First-principles data

crystal, symmetry, method, remark, result
Pt2Ru, "Immm, orthorhombic", r²SCAN, -, unscreened Drude plasma energy 6.89 eV; smallest principal value of unscreened ħω_p 6.53 eV; Q_LSP (−ε′/ε″) at 633 nm 0.70; solar absorptance of an opaque sample 23 %; daylight transmittance of a 10 nm film 10 %; spectral width of the hyperbolic regime 0.00 eV
Ga2NpF6, P-3m1, r2SCAN+rVV10, -, Ga 4s orbital occupancy per atom 1.6; centroid of the occupied Ga 4s PDOS (E_VBM = 0) -2.57 eV; Ga 4p orbital occupancy per atom 0.7; centroid of the occupied Ga 4p PDOS (E_VBM = 0) -3.68 eV; Np 6d orbital occupancy per atom 1.1; centroid of the occupied Np 6d PDOS (E_VBM = 0) -6.00 eV
BiAuAg14, "Amm2, orthorhombic", r²SCAN, -, shortest Ag–Ag bond length 2.85 angstrom; nearest-neighbour Ag–Au distance 2.93 angstrom; nearest-neighbour Ag–Bi distance 2.94 angstrom
ordered LaIn0.75Ga0.25, "Pmm2, orthorhombic", r²SCAN, -, net magnetic moment μ 0.07 μB/atom
Pd3SrSi2, "Imma, orthorhombic", r²SCAN, "metallic, and in good metals electrons carry most of the heat", K/G 2.43; longitudinal acoustic velocity 5.09 km s⁻¹; shear wave velocity 2.62 km s⁻¹; average sound speed v_avg 2.94 km s⁻¹; ΘD 337 K; κ_min 0.85 W m-1 K-1
ScKGeCl6, "P-31c, trigonal", r2SCAN+rVV10, -, nearest-neighbour Sc–Cl distance 2.49 angstrom; nearest-neighbour Ge–Cl distance 2.65 angstrom; nearest-neighbour K–Cl distance 3.08 angstrom
K6H5Cl, C2/m, r²SCAN, -, calculated minimum direct band gap 4.32 eV
Fe3CrHf2, "R-3m, rhombohedral", r²SCAN, -, E_f -0.10 eV per atom
OsKCl6, "R-3, rhombohedral", r2SCAN+rVV10, -, energy above the convex hull 10 meV per atom; cohesive energy 3.31 eV per atom; crystal density 3.68 g/cc; spin-orbit-corrected formation energy per atom -1.139 eV per atom
Al3IrTi2, "P63/mmc, hexagonal", r²SCAN, -, "unscreened plasma frequency 2.51 eV; r.m.s. Fermi speed 2.69 ×10⁵ m/s; ρλ 23.2 ×10⁻¹⁶ Ω m²; ħω_p,min 2.21 eV; ħω_p (max) 3.03 eV; ρ × λ (best axis) 17.2 ×10⁻¹⁶ Ω m²"
AuZnTe2, "I-42d, tetragonal", r2SCAN+rVV10, -, volume per atom 28.7 Å³/atom
ScSr2AsO6, "Fm-3m, cubic", r²SCAN, -, elastic constant C11 322 GPa; elastic constant C12 97.9 GPa; elastic constant C44 114 GPa